Within r²SCAN, Si: silicon with 2 P added and 3 Si removed, structure 1542ca is found to have a total energy change from the initial state of -0.89 eV.